Calculated properties

[HSE06 on r2SCAN geometries] low-density a-InGaZnO4 model with ρ = 4.75 g·cm⁻³, Zn atom (bonded to 3 O; 3.86 Å from the defect) at an O vacancy (charge 0; the missing O was bonded to 1 In, 1 Ga and 1 Zn; nearest metals In at 1.5 Å, Zn at 1.7 Å, Ga at 2.7 Å, Zn at 2.9 Å and Zn at 3.5 Å) (remark: such values missed their lab check; a learned potential made the glass; includes a lasting rearrangement of the glass): zinc-67 quadrupolar coupling C_Q = 58.6 MHz